Computed values

- a shorted capacitor of polar (Pca21) Hf0.5Zr0.5O2 (001) between W(110) electrodes, 8 cation planes thick, ordered alloy, bcc W strained to fit the film, abrupt single-domain model, polarization counted from cubic fluorite, with 1/2 H added for each outermost cation at its top interface, polarized toward the top interface: LDA on r2SCAN+rVV10 geometries (remark: not checked against measurements) out-of-plane internal field E_int in the film (positive if parallel to the polarization) 1.7 MV/cm
- the gas-phase protolysis Hf(OH)Cl3 + H2O → Hf(OH)2Cl2 + HCl: ωB97X-D3(BJ) Hf-O bond length in the first product (bond formed by the reaction) 1.90 angstrom, MBO(Hf–O) for the new bond in the first product 1.09, Hirshfeld charge q(Hf) in the first product 0.78 e, H–Cl internuclear separation for the new bond in the second-listed product 1.28 angstrom, Mayer bond order (MBO) of the newly formed H–Cl bond in the second product 0.99
- hydroxylated α-cristobalite SiO2(101) (single silanols, 4.9 OH/nm²), band of the Si-O stretch of O bonded to Hf and Si (mixed with the O-C stretch of CH2 bonded to C and O; one mode per cell) at the reacting site after the step O-H* + Hf(OEt)4 → O-Hf(OEt)3* + EtOH, cell covering 1.6 square nanometres: r2SCAN+rVV10 (remark: not checked against measurements; the product may have lower forms) out-of-plane IR intensity per cell 270 km/mol
- gas-phase abstraction channel Ru(cymene)(tmm) + CH3 → Ru(cyclo[C(CH(CH3)2)CHCHC(CH2)CHCH])(tmm) + CH4, cymene: p-cymene, tmm: trimethylenemethane: ωB97X-D3(BJ) activation entropy at 298 K and 1 bar relative to the separated reactants on the doublet surface -147.0 J/(mol K), ΔZPE‡ (doublet, relative to separated reactants) -2.0 kJ/mol
- Pca21-phase Hf0.5Zr0.5O2 doped with 6.25% La and 6.25% Gd (cation-site basis) and containing 3.12% compensating O vacancies (O-site basis), σ = 0, single SQS configuration, Hf14Zr14La2Gd2O62: r2SCAN+rVV10 average volume per cation 34.70 Å³, average polar distortion amplitude per anion, measured from the fluorite positions 0.237 angstrom
- P21/c monoclinic phase of HfO2 with Si dopants on 6.25% of cation sites and Sn co-dopants on 6.25%, σ = 0, single SQS configuration, Hf28Si2Sn2O64: DFT-PBEsol (remark: not checked against measurements; the polar phase is strongly distorted) total energy difference with respect to the polar Pca2_1 polymorph -44.7 meV per formula unit
- tetragonal (P42/nmc) ZrO2 with Al on 12.5% of the cation sites and compensating vacancies on 3.12% of the O sites, the dopants filling adjacent cation planes in turn normal to the polar phase's a axis, Zr28Al4O62 supercell, zero stress: r2SCAN+rVV10 (remark: this method missed its lab check; the polar phase is strongly distorted) total energy difference with respect to the polar Pca2_1 polymorph -9.1 meV per formula unit
- AlHF(ads) on Ni2Al3(10-11) with Al termination: r2SCAN+rVV10//rev-vdW-DF2 (remark: the same calculation in rev-vdW-DF2 missed its lab check) energy of formation from Al(s) and HF(g) -2.27 eV
- a-GaZnO (Ga:Zn = 1:2), Ga atom (bonded to 4 O at 1.83 to 1.93 Å), defect-free quenched configuration #7: HSE06 on r2SCAN geometries (remark: such values missed their lab check; a learned potential made the glass) ⁷¹Ga C_Q 11.9 MHz
- β-Si3N4 [P63/m], B on Si's site next to Hf on Si's site, charge 0, spin 1/2, about Cs symmetry, nucleus: Si with 4 N at 1.69 to 1.76 Å, 1.76 Å from the atom with the most spin: PBEsol on HSE06 geometries net spin within the atom's Voronoi cell 0.008 electrons
- amorphous In-Ga-Zn oxide (In:Ga:Zn = 2:1:2), O atom (bonded to 1 In and 2 Ga at 1.84 to 2.20 Å), defect-free, quenched sample 5: HSE06 on r2SCAN geometries (remark: such values missed their lab check; a learned potential made the glass) ¹⁷O quadrupolar coupling constant C_Q 5.66 MHz
- clean InP(110) surface, reaction Te(C2H5)2(g) → TeC2H5* + C2H5* (dissociative adsorption; TeC2H5 goes to the In atom and C2H5 to the P atom) at two bonded surface atoms (bare In and bare P), calculated in a cell of 1.47 square nanometers: RPBE//r2SCAN+rVV10 (remark: r2SCAN+rVV10 missed its lab check on barriers) E_act (adsorbed reactants → TS) 1.65 eV, energy of the activated complex with the isolated reactants taken as zero 1.38 eV, Ea,rev 1.87 eV